First-principles data

With TASK, we obtain for the (110) surface of Mg3PtAu2 (P4/mmm) (11.2 Å film) a workfunction of 3.6 eV.
Calculations on a neutral zinc antisite on the iron site (ZnFe) in Fe2ZnAl (P4/mmm) (supercell size: 32 atoms) with DFT-PBEsol yield an electronic density of states near the Fermi level (within about 0.4 eV) of 0.724 states/eV per atom, a spin polarization around the Fermi energy of -56.32 % and a max. atomic spin moment ms of 2.147 μB.
With HSEsol, we obtain for the W4Rh5Zn(101) surface (P4/mmm) (slab thickness = 5.4 Å) a calculated bandgap of 0.0 eV.
Calculations on Ba3WO6 (R-3) with DFT (r2SCAN) yield a density of 6.205 g/cm3, a mean nearest-neighbour distance of 2.152 angstrom, a unit-cell edge length a of 10.32 angstrom, a c of 12.04 angstrom and an average bond length from W to its 6 closest atoms of 1.949 angstrom.
With optB86b-vdW+U, we obtain for Zn replacing B in chalcopyrite CuBSe2 (1 out of 8) a calculated max. energy gap near EF of 1.940 eV and a calculated E_LUMO − E_HOMO of 0.000 eV.
With DD-RSH-CAM, we obtain for monoclinic double perovskite Sr2ScNbO6 a calculated max. energy gap near EF of 5.854 eV and a calculated E_LUMO − E_HOMO of 5.854 eV.
Calculations on Ba4SrCa3 (P4/mmm) with DFT (r2SCAN) yield a unit-cell edge length a of 6.824 angstrom and a c of 9.637 angstrom.
Calculations on Cu3Mo2O9 (P-1) with vdW-DF-cx (remark: doubtful: the moment doesn't fit the electron count, so bands are partly filled on this k-mesh) yield a calculated max. energy gap near EF of 1.653 eV and a calculated E_LUMO − E_HOMO of 0.000 eV.